First-principles data

interstitial O near the interface of amorphous SiO2 on monolayer MoS2, 0.2 Å into the monolayer MoS2 from interface 1, bonded to 1 S at charge 0, bonded to 1 S at charge -2 / HSE06+D3(BJ) (remark: one site in one model; one charge is only metastable; a charge may be bound only by the small cell; this method missed its lab check) / vertical transition level ε_v(-1 → 0) above the monolayer MoS2 valence band maximum: 1.80 eV / E(q = 0, geometry of q = -1) − E(q = 0, relaxed geometry): 0.41 eV / configuration-coordinate difference ΔQ between the 0 and -1 charge states: 3.6 amu^½ Å